crystal  symmetry  case  theory  remark  result  experiment
ordered Ga0.4Sc0.4Al0.2N  R3m  under 9 GPa  PBEsol  -  static dielectric constant ε_0 39  -
Al4BAs3Bi2  R3m  -  N12  doubtful: it includes the strain energy of another functional's geometry  heat of formation 0.2 eV per atom  -
Sn2PtSe3S3  P1  -  rev-vdW-DF2  -  computed electronic band gap 0.7 eV  -
Sn3MoS6Se2  P3m1  -  rVV10  -  heat of formation -0.4 eV per atom  -
ordered CuS0.5Te0.5  P-4m2  under biaxial strain of +2.4% in the (100) plane  HSE06  -  computed electronic band gap 0.0 eV  -
CsAgAsCl6  C2  -  optB88-vdW  doubtful: the average over energy may be far from the value at the Fermi level itself, and can even change the other way  near-Fermi-level density of states (DOS, window half-width ≈ 0.2 eV) 0.555 states/eV per atom  -
BaP2  I4_1/amd  -  r2SCAN  -  heat of formation -0.9 eV per atom  -
Sr2MgZn  P4/mmm  +2.25% shear strain between [100] and [001]  PBEsol+SOC  without LO-TO splitting  top zone-centre optical mode 169 cm^-1  -
Mg3Pd4Zn2  P-3m1  -  PET-MAD-S 1.6 (machine-learned potential)  -  volume 15 A^3/atom  -
MgLaNi2Bi2  P-3m1  -  HSE06  without LO-TO splitting  top zone-centre optical mode 231 cm^-1  -
TiRh2In  Fm-3m  -  PBEsol  -  lowest Γ-point phonon frequency excluding acoustic modes (imaginary reported as negative) 141.9 cm^-1  -
indium(II) oxide  I4/mmm  -  LDA  -  volume 18 A^3/atom  -
ordered Hf1.5Zr0.5MoN3  P-6m2  -  PBEsol  -  stiffness matrix element C33 498.1 GPa; stiffness matrix element C44 76.75 GPa; ν_VRH 0.330; aggregate compressional wave velocity V_P 6.241 km s⁻¹; aggregate shear-wave velocity V_S 3.142 km s⁻¹; Debye temperature Θ_D from the average sound velocity 473.1 K  -
ordered RbCuTe0.5Se0.5  Amm2  -  PBEsol  -  B_0 15 GPa  -
antiperovskite Sr3SnO  Pm-3m  -  optPBE-vdW  without LO-TO splitting  top zone-centre optical mode 248 cm^-1  -
nickel(II) perrhenate  P-3m1  -  PBEsol  doubtful  conduction-band effective mass 5.57 m₀  -
IrPtAg2Cu6  Pm  -  r2SCAN  -  near-Fermi-level density of states (DOS, window half-width ≈ 0.4 eV) 0.402 states/eV per atom; highest phonon frequency at q = 0 for the cell used in the calculation 249.5 cm^-1  -
TiCu2Si  P4/mmm  -  HSE06  doubtful: it relaxed to a cell whose proportions differ from the given one's by over 8%  computed electronic band gap 0.0 eV  -
NbTa2C2  R-3m  with the lattice vectors of NbV2C2  SG4  -  computed electronic band gap 0.0 eV  -
HfTiNbSn  P4mm  -  HSE06  -  heat of formation -0.3 eV per atom  -
Ca3Li2Zn2P4  P-3m1  -  HISS  -  computed minimum vertical band gap 1.942 eV; hole effective mass (harmonic mean over directions) 0.296 m₀  -
Sc2RuGa  P4/mmm  under 1.5 GPa  PBEsol  -  computed electronic band gap 0.0 eV  -
CaB2ZrS3O3  P1  -  PBEsol  -  aggregate shear-wave velocity V_S 3.290 km s⁻¹; Debye temperature Θ_D from the average sound velocity 443.4 K  -
germanium disulphide  I-42d  under 2 GPa  DD-r2SCANH  -  computed electronic band gap 3.7 eV  GeS2 (phase not stated) at ambient pressure: band gap = 3.4 eV